DFT results

1. short-circuited TaN(111)/wz-GaN(0001)/TaN(111) heterostructure with each electrode terminated by its N plane, 8 cation planes thick, rock-salt TaN strained to fit the film, abrupt single-domain model: RPBE on r2SCAN+rVV10 geometries (remark: the same calculation in r2SCAN+rVV10 missed its lab check; an electrode reconstructed; includes any change in the interface's bonding) electron barrier with polarization pointing away from the electrode minus that with it pointing toward the electrode 0.28 eV
2. MoN/o-Hf0.5Zr0.5O2/MoN stack in short circuit ((001)-oriented Pca2_1 film, Mo-terminated (0001) electrodes), 8 cation planes thick, ordered alloy, NiAs-type MoN strained to fit the film, abrupt single-domain model, polarization counted from cubic fluorite: LDA on r2SCAN+rVV10 geometries (remark: the same calculation in r2SCAN+rVV10 missed its lab check; the electrode is strained by up to 8.1%; includes any change in the interface's bonding) electron barrier with polarization pointing away from the electrode minus that with it pointing toward the electrode -0.70 eV
3. short-circuited Pd(001)/PbTiO3(001)/Pd(001) capacitor with a tetragonal P4mm film, 16 cation planes thick, ending in TiO2 below and PbO above, fcc Pd strained to fit the film, abrupt single-domain model, at the top electrode: r2SCAN+rVV10 (remark: this method missed its lab check; carriers spilled into the film in r2SCAN+rVV10, so barriers and fields reflect a pinned band edge, not the interface; includes any change in the interface's bonding) electron barrier with polarization pointing away from the electrode minus that with it pointing toward the electrode 0.76 eV, electron barrier change ΔΦn upon switching, scaled to the thick-film limit (polarization away from the electrode minus toward it) 1.06 eV, effective screening length of the electrodes 0.051 Å
4. W/o-Hf0.5Zr0.5O2/W stack in short circuit ((001)-oriented Pca2_1 film, (110)-oriented metal), 8 cation planes thick, ordered alloy, bcc W strained to fit the film, abrupt single-domain model, polarization counted from cubic fluorite, with 1 O removed for each outermost cation at its top interface, at the bottom electrode: LDA on r2SCAN+rVV10 geometries (remark: the same calculation in r2SCAN+rVV10 missed its lab check; includes any change in the interface's bonding) electron barrier with polarization pointing away from the electrode minus that with it pointing toward the electrode -0.48 eV
5. MoN/o-HfO2/MoN stack in short circuit ((111)-oriented Pca2_1 film, N-terminated (0001) electrodes), 6 cation planes thick, NiAs-type MoN strained to fit the film, abrupt single-domain model, polarization counted from cubic fluorite: PBEsol with a finer k-mesh on r2SCAN+rVV10 geometries (remark: the same calculation in r2SCAN+rVV10 missed its lab check; the electrode is strained by up to 5.9%; an electrode reconstructed; includes any change in the interface's bonding) electron barrier with polarization pointing away from the electrode minus that with it pointing toward the electrode 0.18 eV
6. polar o-phase (Pca21) HfO2 (111) layer between two grounded Rh (111) contacts, 6 cation planes thick, fcc Rh strained to fit the film, abrupt single-domain model, polarization counted from cubic fluorite: TASK on r2SCAN+rVV10 geometries (remark: the same calculation in r2SCAN+rVV10 missed its lab check; includes any change in the interface's bonding) electron barrier with polarization pointing away from the electrode minus that with it pointing toward the electrode -0.10 eV
7. V/o-Hf0.5Zr0.5O2/V stack in short circuit ((001)-oriented Pca2_1 film, (110)-oriented metal), 8 cation planes thick, ordered alloy, bcc V strained to fit the film, abrupt single-domain model, polarization counted from cubic fluorite: LDA on r2SCAN+rVV10 geometries (remark: the same calculation in r2SCAN+rVV10 missed its lab check; includes any change in the interface's bonding) electron barrier with polarization pointing away from the electrode minus that with it pointing toward the electrode 0.40 eV
8. Mo/o-Hf0.5Zr0.5O2/Mo stack in short circuit ((001)-oriented Pca2_1 film, (110)-oriented metal), 8 cation planes thick, ordered alloy, bcc Mo strained to fit the film, abrupt single-domain model, polarization counted from cubic fluorite, with 1/2 N added for each outermost cation at its top interface, at the top electrode: r2SCAN+rVV10 (remark: this method missed its lab check; includes any change in the interface's bonding) electron barrier with polarization pointing away from the electrode minus that with it pointing toward the electrode -0.08 eV, electron barrier change ΔΦn upon switching, scaled to the thick-film limit (polarization away from the electrode minus toward it) -0.08 eV, effective screening length of the electrodes -0.007 Å
9. Pd/o-Hf0.5Zr0.5O2/Pd stack in short circuit ((001)-oriented Pca2_1 film, (111)-oriented metal), 8 cation planes thick, ordered alloy, fcc Pd strained to fit the film, abrupt single-domain model, polarization counted from cubic fluorite: TASK on r2SCAN+rVV10 geometries (remark: the same calculation in r2SCAN+rVV10 missed its lab check; the electrode is strained by up to 5.4%; includes any change in the interface's bonding) electron barrier with polarization pointing away from the electrode minus that with it pointing toward the electrode -0.37 eV
10. Ru/o-Hf0.5Zr0.5O2/Ru stack in short circuit ((111)-oriented Pca2_1 film, (0001)-oriented metal), 6 cation planes thick, ordered alloy, hcp Ru strained to fit the film, abrupt single-domain model, polarization counted from cubic fluorite, with 1/2 F added for each outermost cation at its top interface, at the bottom electrode: r2SCAN+rVV10 (remark: this method missed its lab check; includes any change in the interface's bonding) electron barrier with polarization pointing away from the electrode minus that with it pointing toward the electrode -0.17 eV, electron barrier change ΔΦn upon switching, scaled to the thick-film limit (polarization away from the electrode minus toward it) -0.15 eV, effective screening length of the electrodes -0.020 Å
11. short-circuited V(001)/PbTiO3(001)/V(001) capacitor with a tetragonal P4mm film, 17 cation planes thick, ending in PbO, bcc V strained to fit the film, abrupt single-domain model: spin-polarized r2SCAN+rVV10 on geometries relaxed without spin (remark: the same calculation in r2SCAN+rVV10 missed its lab check; the electrode is strained by up to 7.9%; carriers spilled into the film in r2SCAN+rVV10, so barriers and fields reflect a pinned band edge, not the interface; includes any change in the interface's bonding) electron barrier with polarization pointing away from the electrode minus that with it pointing toward the electrode -0.10 eV
12. MFM capacitor of tetragonal (P4mm) PbTiO3 (001) with its TiN(001) top and bottom electrodes shorted, 16 cation planes thick, ending in TiO2 below and PbO above, rock-salt TiN strained to fit the film, abrupt single-domain model, at the bottom electrode: PBEsol on r2SCAN+rVV10 geometries (remark: the same calculation in r2SCAN+rVV10 missed its lab check; the electrode is strained by up to 8.1%; sensitive to the k-mesh; carriers spilled into the film in r2SCAN+rVV10, so barriers and fields reflect a pinned band edge, not the interface; includes any change in the interface's bonding) electron barrier with polarization pointing away from the electrode minus that with it pointing toward the electrode 0.29 eV
13. a shorted capacitor of tetragonal (P4mm) PbTiO3 (001) between Pt(001) electrodes, 17 cation planes thick, ending in PbO, at -2% biaxial strain, fcc Pt strained to fit the film, abrupt single-domain model: TASK on r2SCAN+rVV10 geometries (remark: the same calculation in r2SCAN+rVV10 missed its lab check; includes any change in the interface's bonding) electron barrier with polarization pointing away from the electrode minus that with it pointing toward the electrode 0.83 eV
14. shorted BaTiO3 FeCAP (P4mm phase, (001) orientation) with RuO2-terminated SrRuO3(001) on both sides, 17 cation planes thick, ending in BaO, cubic perovskite SrRuO3 strained to fit the film, abrupt single-domain model, with Sr in place of all the outermost cations at its top interface, at the bottom electrode: r2SCAN+rVV10 (remark: this method missed its lab check; sensitive to spin; includes any change in the interface's bonding) electron barrier with polarization pointing away from the electrode minus that with it pointing toward the electrode 0.74 eV, electron barrier change ΔΦn upon switching, scaled to the thick-film limit (polarization away from the electrode minus toward it) 1.29 eV, effective screening length of the electrodes 0.166 Å
15. MFM capacitor of tetragonal (P4mm) BaTiO3 (001) with its TiN(001) top and bottom electrodes shorted, 16 cation planes thick, ending in TiO2 below and BaO above, rock-salt TiN strained to fit the film, abrupt single-domain model, at the bottom electrode: RPBE on r2SCAN+rVV10 geometries (remark: the same calculation in r2SCAN+rVV10 missed its lab check; the electrode is strained by up to 6.1%; carriers spilled into the film in r2SCAN+rVV10, so barriers and fields reflect a pinned band edge, not the interface; rough, as the potential in the film isn't linear; includes any change in the interface's bonding) electron barrier with polarization pointing away from the electrode minus that with it pointing toward the electrode 0.04 eV
16. shorted PbTiO3 FeCAP (P4mm phase, (001) orientation) with RuO2-terminated SrRuO3(001) on both sides, 9 cation planes thick, ending in PbO, cubic perovskite SrRuO3 strained to fit the film, abrupt single-domain model: LDA on r2SCAN+rVV10 geometries (remark: the same calculation in r2SCAN+rVV10 missed its lab check; the film is so thin that its interfaces distort its middle; a band edge may be pinned at the Fermi level; includes any change in the interface's bonding) electron barrier with polarization pointing away from the electrode minus that with it pointing toward the electrode 0.55 eV
17. a shorted capacitor of polar (Pca21) Hf0.5Zr0.5O2 (001) between N-ended VN(111) electrodes, 8 cation planes thick, ordered alloy, rock-salt VN strained to fit the film, abrupt single-domain model, polarization counted from cubic fluorite: RPBE on r2SCAN+rVV10 geometries (remark: the same calculation in r2SCAN+rVV10 missed its lab check; an electrode reconstructed; sensitive to spin; includes any change in the interface's bonding) electron barrier with polarization pointing away from the electrode minus that with it pointing toward the electrode -0.96 eV
18. a shorted capacitor of wurtzite Al0.67Sc0.33N (0001) between N-ended VN(111) electrodes, 8 cation planes thick, ordered alloy with zigzag chains of the rarer cation, rock-salt VN strained to fit the film, abrupt single-domain model: PBEsol with a finer k-mesh on r2SCAN+rVV10 geometries (remark: the same calculation in r2SCAN+rVV10 missed its lab check; an electrode reconstructed; sensitive to spin; includes any change in the interface's bonding) electron barrier with polarization pointing away from the electrode minus that with it pointing toward the electrode 0.04 eV
19. short-circuited CoAl(001)/wz-AlN(0001)/CoAl(001) heterostructure with each electrode terminated by its Co plane, 8 cation planes thick, CsCl-type CoAl strained to fit the film, abrupt single-domain model: r2SCAN+rVV10 (remark: this method missed its lab check; includes any change in the interface's bonding) electron barrier with polarization pointing away from the electrode minus that with it pointing toward the electrode 0.62 eV, electron barrier change ΔΦn upon switching, scaled to the thick-film limit (polarization away from the electrode minus toward it) 0.64 eV, effective screening length of the electrodes 0.021 Å
20. shorted MIM capacitor with a wurtzite AlN(0001) layer and SrNbO3(001) electrodes (SrO termination), 8 cation planes thick, cubic perovskite SrNbO3 strained to fit the film, abrupt single-domain model: r2SCAN+rVV10 (remark: this method missed its lab check; the electrode is strained by up to 5.7%; an electrode reconstructed; sensitive to spin; includes any change in the interface's bonding) electron barrier with polarization pointing away from the electrode minus that with it pointing toward the electrode 3.15 eV, electron barrier change ΔΦn upon switching, scaled to the thick-film limit (polarization away from the electrode minus toward it) 3.63 eV, effective screening length of the electrodes 0.119 Å
21. short-circuited Ir(001)/KNbO3(001)/Ir(001) capacitor with a tetragonal P4mm film, 17 cation planes thick, ending in NbO2, fcc Ir strained to fit the film, abrupt single-domain model: LDA on r2SCAN+rVV10 geometries (remark: the same calculation in r2SCAN+rVV10 missed its lab check; sensitive to the k-mesh; carriers spilled into the film in r2SCAN+rVV10, so barriers and fields reflect a pinned band edge, not the interface; includes any change in the interface's bonding) electron barrier with polarization pointing away from the electrode minus that with it pointing toward the electrode 0.64 eV
22. a shorted capacitor of wurtzite GaN (0001) between B-ended ZrB2(0001) electrodes, 8 cation planes thick, AlB2-type ZrB2 strained to fit the film, abrupt single-domain model: r2SCAN+rVV10 (remark: this method missed its lab check; sensitive to the k-mesh; a band edge is near the Fermi level in r2SCAN+rVV10, so carriers may spill into the film; includes any change in the interface's bonding) electron barrier with polarization pointing away from the electrode minus that with it pointing toward the electrode -1.33 eV, electron barrier change ΔΦn upon switching, scaled to the thick-film limit (polarization away from the electrode minus toward it) -1.26 eV, effective screening length of the electrodes -0.042 Å
23. IrAl(001)/BaTiO3(001)/IrAl(001) capacitor (P4mm film, Ir-terminated electrodes) under short-circuit boundary conditions, 16 cation planes thick, ending in TiO2 below and BaO above, CsCl-type IrAl strained to fit the film, abrupt single-domain model, at the top electrode: spin-polarized r2SCAN+rVV10 on geometries relaxed without spin (remark: the same calculation in r2SCAN+rVV10 missed its lab check; the electrode is strained by up to 6.2%; carriers spilled into the film in r2SCAN+rVV10, so barriers and fields reflect a pinned band edge, not the interface; includes any change in the interface's bonding) electron barrier with polarization pointing away from the electrode minus that with it pointing toward the electrode -0.94 eV
24. ferroelectric orthorhombic (Pca2_1) Hf0.5Zr0.5O2(001) sandwiched between CoAl(110) electrodes under short-circuit conditions, 8 cation planes thick, ordered alloy, CsCl-type CoAl strained to fit the film, abrupt single-domain model, polarization counted from cubic fluorite: LDA on r2SCAN+rVV10 geometries (remark: the same calculation in r2SCAN+rVV10 missed its lab check; the electrode is strained by up to 6.9%; sensitive to spin; includes any change in the interface's bonding) electron barrier with polarization pointing away from the electrode minus that with it pointing toward the electrode -0.76 eV
25. short-circuited TiB2(0001)/AlN(0001)/TiB2(0001) capacitor with a wurtzite film and B-terminated electrodes, 8 cation planes thick, AlB2-type TiB2 strained to fit the film, abrupt single-domain model: PBEsol on r2SCAN+rVV10 geometries (remark: the same calculation in r2SCAN+rVV10 missed its lab check; includes any change in the interface's bonding) electron barrier with polarization pointing away from the electrode minus that with it pointing toward the electrode -1.19 eV